DFT results

Formula  Symmetry  System  Functional  Remark  Transverse orbital magnetoresistance Δρ/ρ (averaged over three axes, with field times mean free path at 100 T nm) [%]  Transverse orbital magnetoresistance Δρ/ρ (averaged over three axes, with field times mean free path at 1000 T nm) [%]  Longitudinal orbital magnetoresistance Δρ/ρ (averaged over three axes, with field times mean free path at 100 T nm) [%]  Longitudinal orbital magnetoresistance Δρ/ρ (averaged over three axes, with field times mean free path at 1000 T nm) [%]
dhcp La  -  cell and coordinates from the r²SCAN meta-GGA  r²SCAN+SOC + Boltzmann transport with a constant mean free path  not checked against measurements; the structure isn't fully relaxed; the lattice has imaginary phonons at 295 K in one or more functionals  4.1  67  2.2  29
Ta3Sn  Pm-3n  r2SCAN structure  r²SCAN + Boltzmann transport with a constant mean free path  not checked against measurements  1.5  47  0.58  12
Nb3Au2  I4/mmm  r2SCAN structure  r²SCAN + Boltzmann transport with a constant mean free path  not checked against measurements  1.9  45  1.0  24
LaRhIn2  Cmcm  r2SCAN structure, axes a < c < b  HSE06 + Boltzmann transport with a constant mean free path  not checked against measurements  1.8  41  0.75  19
orthorhombic Ru5 Si3  Pbam, #55  geometry optimized at the r²SCAN level, axis convention c < a < b  r²SCAN + Boltzmann transport with a constant mean free path  not checked against measurements  2.2  43  0.92  17
HfSb  Cmcm  r2SCAN structure, axes a < b < c  r²SCAN+SOC + Boltzmann transport with a constant mean free path  not checked against measurements  2.4  70  0.32  6.3
MoP2  Cmc21  r2SCAN structure, axes a < c < b  PBEsol + Boltzmann transport with a constant mean free path  not checked against measurements  0.50  27  0.079  4.2
tetragonal As2 Cs1 Rh2  I4/mmm, #139  cell and coordinates from the r²SCAN meta-GGA  HSE06 + Boltzmann transport with a constant mean free path  not checked against measurements  1.0  35  0.17  9.2
Mo6SbS8  R-3  r2SCAN structure  HSE06 + Boltzmann transport with a constant mean free path  not checked against measurements  1.7  40  0.87  21
cubic Cu2 In1 Zr1  Fm3̄m, #225  cell and coordinates from the r²SCAN meta-GGA  r²SCAN+SOC + Boltzmann transport with a constant mean free path  not checked against measurements  0.20  11  0.27  14
L12 ScPd₃  -  cell and coordinates from the r²SCAN meta-GGA  LAK + Boltzmann transport with a constant mean free path  not checked against measurements  0.71  21  0.25  8.5
orthorhombic Ni1 P1 Sc1  Pnma, #62  geometry optimized at the r²SCAN level, axis convention b < a < c  PBEsol + Boltzmann transport with a constant mean free path  not checked against measurements; its Fermi surface is small, so slight doping could change this greatly  5.6  180  1.2  18
tetragonal Ag2 Ge2 Sr1  I4/mmm, #139  cell and coordinates from the r²SCAN meta-GGA  LAK + Boltzmann transport with a constant mean free path  not checked against measurements  0.61  22  0.27  11
filled skutterudite LaOs4P12  Im-3  r2SCAN structure  PBEsol + Boltzmann transport with a constant mean free path  not checked against measurements  0.90  33  0.50  21
tetragonal BaNi2As2  I4/mmm  r2SCAN structure  r²SCAN+SOC + Boltzmann transport with a constant mean free path  not checked against measurements  0.95  36  0.22  9.3
cubic Nb1 O1  Pm3̄m, #221  cell and coordinates from the r²SCAN meta-GGA  LAK + Boltzmann transport with a constant mean free path  not checked against measurements  1.2  31  0.78  20
orthorhombic PtBi₂  -  r2SCAN-relaxed structure, a < b < c  HSE06 + Boltzmann transport with a constant mean free path  not checked against measurements; without dispersion, so weakly bound layers or chains may lie too far apart  4.6  120  1.8  24
1T'-MoTe₂  -  geometry optimized at the r²SCAN level, axis convention b < a < c  PBEsol + Boltzmann transport with a constant mean free path  not checked against measurements; without dispersion, so weakly bound layers or chains may lie too far apart  4.9  150  1.4  18
tetragonal Ge2 Lu2 Mg1  P4/mbm, #127  cell and coordinates from the r²SCAN meta-GGA  HSE06 + Boltzmann transport with a constant mean free path  not checked against measurements  2.1  62  0.98  18
orthorhombic P3 Pd3 Sr2  Immm, #71  r2SCAN-relaxed structure, a < b < c  r²SCAN+SOC + Boltzmann transport with a constant mean free path  not checked against measurements  4.1  100  1.5  32
tetragonal Ru4 Sn6 Y1  I4̄2m, #121  cell and coordinates from the r²SCAN meta-GGA  HSE06 + Boltzmann transport with a constant mean free path  not checked against measurements  0.96  35  0.43  17
hexagonal La1 Ru3 Si2  P6/mmm, #191  cell and coordinates from the r²SCAN meta-GGA  r²SCAN + Boltzmann transport with a constant mean free path  not checked against measurements  0.97  40  0.20  8.0
hexagonal La7 Pd3  P6₃mc, #186  cell and coordinates from the r²SCAN meta-GGA  HSE06 + Boltzmann transport with a constant mean free path  not checked against measurements  4.2  120  2.0  38
hexagonal In9 K1 Ni2  P6/mmm, #191  cell and coordinates from the r²SCAN meta-GGA  PBEsol + Boltzmann transport with a constant mean free path  not checked against measurements  3.2  70  1.3  21